DFT results

Interstitial N in 4H-SiC (P63mc) (net spin 1 μB at charge 0 and 0 μB at charge -1, in a metastable form at charge 0) was studied in DD-r²SCAN, where its ΔQ (0/-1) equals 4.49 amu^½ Å and its largest single-atom relaxation between charge states 0 and -1 equals 0.58 Å.
Within LAK on r²SCAN geometries, an O atom (bonded to 1 In, 1 Ga and 1 Zn; 3.85 Å from the defect) at interstitial H (charge +1; as a hydroxyl; nearest metals In at 2.5 Å, In at 2.5 Å, Zn at 2.6 Å, In at 2.7 Å and In at 2.7 Å) in underdense amorphous InGaZnO4 of density 4.75 g/cm³ (remark: such values missed their lab check; a learned potential made the glass) is found to have a C_Q(¹⁷O) of 3.91 MHz.
an isolated pair of neutral Mo and Hg atoms (lowest electronic state found) was studied in scalar-relativistic r²SCAN, where its E_HOMO at R = 0.9 Å equals -4.07 eV, its E_HOMO at R = 1 Å equals -3.09 eV, its E_HOMO at R = 1.1 Å equals -3.38 eV, its E_HOMO at R = 1.2 Å equals -3.55 eV, its E_HOMO at R = 1.3 Å equals -4.48 eV and its E_HOMO at R = 1.4 Å equals -4.37 eV.
Within optB88-vdW//rev-vdW-DF2, the reaction AlH(hfac)* → Al(hfac)* + H* on Ru(0001) (hfac: hexafluoroacetylacetonate) (remark: the same calculation in rev-vdW-DF2 missed its lab check) is found to have an activation energy from the adsorbed reactant of 0.07 eV.
the dissociation of adsorbed SiH2N(CH3)2 into adsorbed N(CH3)2 and SiH2 on Si-terminated ZrSi2(021) (lattice parameters c < a < b) was studied in optB88-vdW//rev-vdW-DF2 (remark: not checked against measurements), where its ΔE of reaction with adsorbates at infinite separation equals -0.53 eV.
aqueous-phase [B(H2PO4)(OH)2] (trigonal planar, singlet, ligand bound by 1 phosphoryl O, protonated at phosphoryl O ×2; ligand, in any protonation state: phosphate) was studied in ωB97M-V/SMD//B3LYP-D4 with no outer waters, where its intrinsic atomic orbital (IAO) charge of the B atom equals 1.01 e, its Σq_IAO over the H2PO4 ligand equals -0.37 e, its average IAO charge per hydroxide ligand equals -0.32 e and its net atomic charge of the most positive H from IAO population analysis equals 0.450 e.
Sn-doped Mo(111) (one substitutional dopant, site 2.5 Å below the surface) was studied in rev-vdW-DF2, where its h_Sn above the clean-surface top atomic plane equals -2.46 Å, its deviation of the tin atom from the regular lattice position equals 0.01 Å, its shortest d(Sn–Mo) equals 2.69 Å, its Bader net atomic charge Q(Sn) equals -0.06 e and its largest shift in a host atom's position equals 0.22 Å.
HCHO precursor or reactant on a fluorinated α-Al2O3(0001) surface with 15.3 bridging fluorine atoms per nm² (molecular adsorption, coverage 0.73 nm⁻²) was studied in r²SCAN+rVV10, where its distortion energy of the surface on adsorption equals 0.02 eV, its deformation energy of the adsorbate equals 0.00 eV, its ΔE_int of the deformed adsorbate and slab equals -0.22 eV, its nonlocal correlation contribution to the adsorption energy (dispersion) equals -0.11 eV, its adsorption-induced change in zero-point energy equals 0.03 eV and its largest harmonic wavenumber of the adsorbed species equals 2929 cm⁻¹.